{"compound": "Lu5Tl3", "space_group": "P63/mcm", "system": "relaxed using the r2SCAN functional", "method": "HSE06 + Boltzmann transport with a constant mean free path", "remark": "the same calculation in r2SCAN missed its lab check; the mean Hall coefficient's sign depends on the scattering that is assumed", "295 K ordinary Hall coeff. (low field, B along a, − for electrons, + for holes) [×10⁻¹⁰ m³/C]": 3.36, "weak-field ordinary Hall constant at 295 K for a c-axis field (positive if hole-like) [×10⁻¹⁰ m³/C]": -6.12, "direction-averaged ordinary low-field Hall coefficient R_H at 295 K (negative for electrons) [×10⁻¹⁰ m³/C]": 0.198}
{"compound": "the gas-phase dissociative electron attachment e⁻ + AlH2I → AlH2 + I⁻", "method": "r2SCAN-D4//ωB97X-D3(BJ)", "remark": "not checked against measurements", "E_th (thermochemical, 0 K) [eV]": 0.55}